First-principles data

crystal & symmetry & system & functional & electron affinity [eV] \\
\hline
SnSiC2 & R3m & (11-20) surface, 8.3 Å film & LDA & 4.98 \\
ScInAlN3 & P3m1 & (11-20) surface, 7.8 Å film & PBEsol & 3.76 \\